Compound & Space group & System & Theory & Result \\
\hline
PdPtFe6 & P-6m2 & - & TM & electronic DOS in a window of about ±0.2 eV centered on the Fermi energy 0.992 states/eV per atom; spin polarisation near the Fermi level -70.28 %; maximum atom-resolved spin moment 2.834 μ_B \\
FeRh4AuGa2 & P4/mmm & +3% biaxial strain in the (001) plane, other dimensions held & HSE06 & electronic DOS in a window of about ±0.2 eV centered on the Fermi energy 0.314 states/eV per atom; spin polarisation near the Fermi level -18.90 %; maximum atom-resolved spin moment 3.692 μ_B \\
ZrPtGe4 & P2/m & - & OFR2 & electronic DOS in a window of about ±0.2 eV centered on the Fermi energy 0.509 states/eV per atom \\
Rh6Pt & C2/m & uniaxially strained by +1.6% along [010] & r2SCAN+rVV10 & electronic DOS in a window of about ±0.2 eV centered on the Fermi energy 1.337 states/eV per atom; strain energy per atom 3.429 meV per atom; σ (uniaxial, tension positive) 4.932 GPa \\
Ta3Ru & P4/mmm & -0.75% biaxial strain in the (001) plane & r2SCAN & electronic DOS in a window of about ±0.2 eV centered on the Fermi energy 0.383 states/eV per atom; mean carrier speed at the Fermi energy 6.095 10⁵ m/s; strain energy per atom 2.528 meV per atom; average in-plane stress (σxx + σyy)/2 (tensile > 0) -3.082 GPa \\
Er2Pt2In & P4/mbm & - & r2SCAN+SOC & electronic DOS in a window of about ±0.2 eV centered on the Fermi energy 1.225 states/eV per atom; maximum atom-resolved spin moment 2.711 μ_B; largest absolute orbital contribution to an atom's magnetic moment 0.846 μ_B \\
palladium monoselenide & R-3m & - & rVV10 & electronic DOS in a window of about ±0.2 eV centered on the Fermi energy 0.614 states/eV per atom; mean carrier speed at the Fermi energy 6.026 10⁵ m/s; G_VRH 16.09 GPa; Hill Young's modulus EH 44.49 GPa; elastic stiffness constant C11 99.35 GPa; elastic stiffness constant C12 68.37 GPa \\
Zr6RuSe & P-1 & - & SOGGA & electronic DOS in a window of about ±0.2 eV centered on the Fermi energy 0.769 states/eV per atom \\
CaCuGa6 & P4/mmm & P = 5 GPa & LDA & electronic DOS in a window of about ±0.2 eV centered on the Fermi energy 0.226 states/eV per atom \\
Ca2Rh3Pt & R-3m & - & r2SCAN & electronic DOS in a window of about ±0.2 eV centered on the Fermi energy 0.744 states/eV per atom \\
Ta4Pd & I4/m & at 10 GPa & HSE06 & electronic DOS in a window of about ±0.2 eV centered on the Fermi energy 0.665 states/eV per atom \\
Mn8Sn & I4/mmm & uniaxially strained by -1% along [001] & r2SCAN+SOC & electronic DOS in a window of about ±0.2 eV centered on the Fermi energy 0.999 states/eV per atom \\
Zr4GaCdC2 & P-6m2 & - & LAK & electronic DOS in a window of about ±0.2 eV centered on the Fermi energy 0.428 states/eV per atom \\
Mo2Co & I4/mcm & - & rMS-RPBEl & electronic DOS in a window of about ±0.2 eV centered on the Fermi energy 1.021 states/eV per atom \\
Tl4SSe & C2/m & -1.6% biaxial strain in the (010) plane & LDA & electronic DOS in a window of about ±0.2 eV centered on the Fermi energy 0.103 states/eV per atom \\
MgLa4Ag2Zn & R-3m & uniaxially strained by +0.5% along [0001] & r2SCAN+D3(BJ)-ATM & electronic DOS in a window of about ±0.2 eV centered on the Fermi energy 1.024 states/eV per atom; strain energy per atom 0.145 meV per atom; σ (uniaxial, tension positive) 0.335 GPa \\